Calculated properties

At the DD-RSH-CAM level, Cd_{Ta} in ferroelectric LiTaO3 (remark: this charge state isn't settled) shows a dNN(Cd–O) at q = +3 of 2.11 Å, a Cd dopant offset from the lattice site at q = +3 of 0.10 Å, a dNN(Cd–O) at q = +2 of 2.11 Å, a Cd dopant offset from the lattice site at q = +2 of 0.08 Å, a dNN(Cd–O) at q = 0 of 2.20 Å and a Cd dopant offset from the lattice site at q = 0 of 0.12 Å.